Calculated properties

When the abstraction TS for SiCl(CH₃)₃(g) + NH₂(g) → SiCl(CH₂)(CH₃)₂(g) + NH₃(g) (doublet path) is calculated with ωB97X-D3(BJ), the C-H distance (breaking bond) is 1.30 Å, the C-H Mayer bond order (breaking bond) is 0.55, the N-H distance (forming bond) is 1.29 Å and the N-H Mayer bond order (forming bond) is 0.52.